First-principles data

amorphous HfO2 (6.7 F nm⁻²), ligand transfer F* + CCl4 → Cl* + CFCl3, which hands Cl to a top Hf atom (originally bonded to 5 F and 1 O), 1.19 nm² cell by r2SCAN+rVV10 (remark: one patch of a glass that a learned potential made; the surface is metastable, as it has a lower form) -> ΔZPE of adsorption before reaction 0.02 eV, zero-point vibrational energy correction to the overall reaction energy, separated reactants to separated products 0.02 eV
dehydrated amorphous SiO2 surface exposing strained silicon atoms and bearing 1.4 free OH groups per square nanometer, Mg atom (bonded to 6 C, and to O of the surface) of intact adsorbed MgCp2, coverage 0.69 per nm² by r2SCAN on r2SCAN+rVV10 geometries (remark: one small patch, and a learned potential made the glass; the surface is metastable, as it has a lower form; partly dissociated, with a bond stretched by over 18%; at best metastable, as a reacted form is lower) -> net Bader charge of the magnesium atom in the ground state 1.66 e, Bader charge on Mg in the core-hole state, including the charge of the hole 2.09 e, increase in the adsorbate's Bader electron population with the core hole (an overestimate of the charge transfer) 0.14